Simulation summary

When ordered Ta$_{0.4}$Nb$_{0.6}$N in R$\bar{3}$m (at 10 GPa) is calculated with PBEsol, the DOS within ~0.2 eV of E$_F$ is 0.426 states/eV per atom.

We ran r2SCAN on CuAg in P3m1 and found that its DOS within ~0.2 eV of E$_F$ is 0.270 states/eV per atom and its avg. Fermi velocity v$_F$ is 11.92 10⁵ m/s.